First-principles data

MoAl3C4 (#166)
functional: DFT (PBEsol)
remark: without LO-TO splitting
highest-frequency Γ mode without LO–TO splitting: 715 cm⁻¹